With HSE06, we obtain for the (C(N)–P(Si)) defect complex in orthorhombic Si2N2O (disilicon dinitride oxide) [#36] (charge -1, spin 1/2, about C1 symmetry, nucleus: O with 1 Si at 1.63 Å and 1 P at 1.74 Å, 1.74 Å from the atom with the most spin) (remark: this charge is never the stable one) a principal component of A(¹⁷O) with the smallest absolute value of -94.6 MHz, a principal component of A(¹⁷O) with the second-largest magnitude of -96.5 MHz, a largest-magnitude principal value of the ¹⁷O hyperfine tensor of -172 MHz and a core contribution to the ¹⁷O Fermi contact term of 19.4 MHz. With HSE06, we obtain for the Fe(La) defect in hexagonal lanthanum(III) oxide [#164] (charge +1, spin 3, about Cs symmetry, nucleus: O with 1 Fe at 1.92 Å and 3 La at 2.37 Å, 1.92 Å from the atom with the most spin) a principal component of A(¹⁷O) with the smallest absolute value of -7.51 MHz, a principal component of A(¹⁷O) with the second-largest magnitude of -7.65 MHz, a largest-magnitude principal value of the ¹⁷O hyperfine tensor of -14.9 MHz and a core contribution to the ¹⁷O Fermi contact term of 4.42 MHz.